Simulation summary

Within G0W0 from PBEsol, Ni3In [Pm-3m] is found to have a lifetime of electrons at 2 eV by G0W0 from PBEsol of 5.5 fs, an inelastic mean free path of electrons at 2 eV by G0W0 from PBEsol of 6.1 nm, an inelastic mean free path of electrons at 5 eV by G0W0 from PBEsol of 2.0 nm, a lifetime of holes at 2 eV by G0W0 from PBEsol of 1.3 fs, an inelastic mean free path of holes at 2 eV by G0W0 from PBEsol of 0.2 nm and a ratio of majority to minority electrons' paths at 2 eV by G0W0 from PBEsol of 1.7.
L12 Cu3Au [Pm-3m] (start: PBEsol) was studied in G0W0 from PBEsol, where its lifetime of electrons at 2 eV by G0W0 from PBEsol equals 13.3 fs, its inelastic mean free path of electrons at 2 eV by G0W0 from PBEsol equals 18.2 nm, its lifetime of holes at 2 eV by G0W0 from PBEsol equals 16.6 fs, its inelastic mean free path of holes at 2 eV by G0W0 from PBEsol equals 3.22 nm and its inelastic mean free path of electrons at 5 eV by G0W0 from PBEsol equals 3.3 nm.
Within G0W0 from PBEsol, L12 VPt3 is found to have a lifetime of electrons at 2 eV by G0W0 from PBEsol of 1.5 fs, an inelastic mean free path of electrons at 2 eV by G0W0 from PBEsol of 0.8 nm, an inelastic mean free path of electrons at 5 eV by G0W0 from PBEsol of 1.3 nm, a lifetime of holes at 2 eV by G0W0 from PBEsol of 5.2 fs, an inelastic mean free path of holes at 2 eV by G0W0 from PBEsol of 2.1 nm and a ratio of majority to minority electrons' paths at 2 eV by G0W0 from PBEsol of 4.4.
Within G0W0 from PBEsol, NiRh2 [Pnma] is found to have a lifetime of electrons at 2 eV by G0W0 from PBEsol of 3.9 fs, an inelastic mean free path of electrons at 2 eV by G0W0 from PBEsol of 3.7 nm, an inelastic mean free path of electrons at 5 eV by G0W0 from PBEsol of 2.0 nm, a lifetime of holes at 2 eV by G0W0 from PBEsol of 1.9 fs, an inelastic mean free path of holes at 2 eV by G0W0 from PBEsol of 0.4 nm and a ratio of majority to minority electrons' paths at 2 eV by G0W0 from PBEsol of 1.42.